r2SCAN predicts that Sb on Ge's site at the 90° Shockley partial in Ge (space group Fd-3m) (Burgers vector 1/6⟨112⟩, line along ⟨110⟩, glide plane (111), core structure: glide set, with the single-period reconstruction, one defect per 16.1 Å of line) has a nearest-neighbor distance of Sb in bulk, q = +1 of 2.63 angstrom and a Löwdin atomic charge on Sb in the bulk (q = +1) of 0.37 e. r2SCAN gives Sb on Ti's site at the top of the slip by 1/3[-12-10] on (10-10) in hexagonal Ti (space group P6_3/mmc, no. 194) (remark: this method probably overstates the magnetism) a nearest-neighbour distance of Sb at the site closest to the fault plane of 2.82 angstrom and a dNN(Sb) far from the fault of 2.89 angstrom. r2SCAN gives an Sb atom dissolved interstitially in amorphous SiBCN with 8% H content (total cell charge +3, mean over cells of the lowest-energy site) (remark: this method missed its lab check; the glass is a bond-switching model; the guest binds to a flaw of the glass in some cells) a distance between Sb and the closest atom of 2.12 angstrom.